With DFT-HSE06, we obtain for As substituting for Si at the TiN(111)/Si(111) interface (areal density 1.95 × 10¹⁴ cm⁻²) (remark: a lone dopant may differ; an idealized interface; the same calculation in r2SCAN failed its lab check) an energy relative to the main interface site (in place of Si, in the interior of Si) of 1.10 eV and an energy relative to the main interface site (in place of Si, in the third atomic layer of Si) of 0.00 eV.
Calculations on P63/mmc NiSb(0001) on C2/m MnPS3(001) with r2SCAN+rVV10 yield a shortest distance across of 2.11 Å and an interface dipole of -0.08 eV.
Calculations on Ge(110) (Fd3̄m) on InGaAs₂(100) (P4̄m2) [zincblende (110)] with DFT-HSE06 (remark: not checked against measurements) yield a valence offset (film less substrate) of 0.40 eV and a conduction offset (film less substrate) of 0.52 eV.
Calculations on the Nb₃Ir–diamond(110) interface with DFT-r2SCAN yield an interface energy of 3.77 J/m².